Simulation summary

With rev-vdW-DF2//PBE0-D3(BJ), we obtain for the gas-phase reaction Al(CH2CHCH2)I2 → AlI + CH2CHCH2I (remark: not checked against measurements) a reaction enthalpy at 298 K of 224.0 kJ/mol.